Calculated properties

* AlN (P6_3mc), ordered alloy with antimony at a site fraction x = 1/8 on the nitrogen sublattice, wurtzite structure, neutral Al8N7Sb cell of symmetry P3m1, in shear on (10-10) along [-12-10], other stresses relaxed: DFT (r2SCAN) (remark: on a k-mesh that may miss the band edges) computed HOMO–LUMO gap under 0% shear strain (zero if the impurity introduces free carriers) 1.35 eV, computed HOMO–LUMO gap under 1.4% shear strain (zero if the impurity introduces free carriers) 1.28 eV, computed HOMO–LUMO gap under 3.5% shear strain (zero if the impurity introduces free carriers) 1.18 eV, computed HOMO–LUMO gap under 7% shear strain (zero if the impurity introduces free carriers) 1.04 eV, computed HOMO–LUMO gap under 10.5% shear strain (zero if the impurity introduces free carriers) 0.95 eV, computed HOMO–LUMO gap under 14% shear strain (zero if the impurity introduces free carriers) 1.06 eV